[GGA-PBEsol] single Ru adatom on Si(100)-(2×1), with one NH2 and one H on each dimer, and every NH2 on the same side of the row, including reactive configurations with the surface (remark: the same calculation in r2SCAN+rVV10 missed its lab check; may include a change of the surface itself; an atom lies within the surface; it reacts with the surface, and a lower structure may well be missing): energy required to remove the adatom from the surface to vacuum as a free atom = 6.40 eV